Calculated properties

- Y2IrGe [P21/m], (100) surface, 10.7 Å film: HSE (remark: doubtful: it includes the strain energy of another functional's geometry) γ_surf 1.16 J/m²
- D019 Ni3In, Ca_In defect, 1 out of 6: HSE density of states within about 0.4 eV of the Fermi energy 0.370 states/eV per atom, M_tot per cell 10.37 Bohr magnetons, maximum local spin moment 0.714 Bohr magnetons
- Ag-Cu-Au-Sn compound AgCuAu2Sn2 [C2/m], Pd_Ag defect, 1 out of 6: HSE substitution energy -1.02 eV
- Sr-Rh-Zn compound Sr2RhZn [R3m]: r²SCAN volume per atom 32.6 Å³ per atom
- LiSbS (100) surface [P2_1/m], film 8.8 angstroms in thickness: TASK ionization energy 4.61 eV
- Pd-Pt-Au-Zn compound PdPt3Au2Zn2 [I4mm]: PET-OMat-S (machine-learned potential) polycrystalline transverse sound velocity 1.610 km s⁻¹, θ_D^el 216.7 K
- Ag-In-Sn compound Ag15In4Sn [P4/mmm], neutral V_In defect (site 1 of 2), 40-site supercell: BEEF-vdW density of states within about 0.4 eV of the Fermi energy 0.305 states/eV per atom
- Co-Ni-Ag-Cu compound Co6NiAgCu4 [Cm]: GGA-PBEsol volume per atom 11.3 Å³ per atom
- Zr-Fe-Zn compound ZrFeZn4 [F-43m]: PBEsol+DMFT largest screened d-shell local moment in the paramagnetic phase 0.222 Bohr magnetons, max. instantaneous d moment 1.895 Bohr magnetons
- Mg3SSe2 (100) surface [Immm], film 9.5 angstroms in thickness: HSE mean nearest-neighbour distance 2.567 Å, slab thickness between the outermost nuclei 7.801 Å, shortest interatomic distance d_min 2.459 Å
- SiS2, film with its surfaces parallel to the (010) planes, ~12 Å thick, outermost S replaced by O: r²SCAN calculated smallest valence-to-conduction band gap at the same k-point 3.556 eV
- CsCO3 (11-20) surface [R-3c], film 5.9 angstroms in thickness: r²SCAN E_vac − E_F 5.81 eV
- Zr3Pd5 [P4/mmm], neutral Zr-on-Pd antisite (site 2 of 3), 32-atom cell: r2SCAN+SOC density of states within about 0.4 eV of the Fermi energy 0.656 states/eV per atom
- Hf-Rh-Au compound Hf4RhAu [P4/mmm], neutral Hf_Rh defect, 24-site supercell: rev-vdW-DF2 density of states within about 0.4 eV of the Fermi energy 0.854 states/eV per atom
- Ba2Mg3Al [R-3m], Pb substituting for Al, 1 in 4: GGA-PBEsol density of states within about 0.4 eV of the Fermi energy 0.786 states/eV per atom
- barium silver gold antimonide (Ba2AgAuSb2) [P-6m2], Si_Sb defect (next to 3 Ag), 1 out of 8: HSE substitution energy 1.95 eV
- CsNaCd2Sb2 [P-3m1], (11-20) surface, 7.3 Å film: r²SCAN calculated smallest valence-to-conduction band gap at the same k-point 0.327 eV
- beryllium copper tin sulfide (BeCu2SnS4) [C2]: mTASK calculated VBM–CBM gap 1.31 eV
- niobium tungsten carbide (Nb2W5C7) [P-6m2], N_C defect (site 2 of 4), 3.57% N substitution: r2SCAN+SOC density of states within about 0.4 eV of the Fermi energy 0.296 states/eV per atom
- zirconium aluminum silicide (Zr2AlSi2) [C2/c], (010) surface plane, film 5.2 angstroms in thickness: HSE density of states within about 0.2 eV of the Fermi energy 0.361 states/eV per atom
- ordered Ba0.5Sr0.5Ca2P2 [C2/m]: DFT-LDA (remark: doubtful) hole effective mass m_h* harmonically averaged over directions 0.823 mₑ
- ordered Al0.25In0.5Ga0.25Te0.25Se0.25S0.5 [Pm]: AM05 volume per atom 25.0 Å³ per atom
- lead osmium oxide (PbOsO3) [I4_1/amd], neutral V_Pb defect, 40-site supercell: BEEF-vdW density of states within about 0.4 eV of the Fermi energy 0.580 states/eV per atom
- Ca2AgO6At [R3], Cl substituting for At, 1 in 4: r²SCAN lattice parameter a 5.720 Å, lattice parameter c 14.51 Å, ⟨d⟩ from the doped site to its 6 NNs 1.721 Å, change in average atomic volume -4.384 %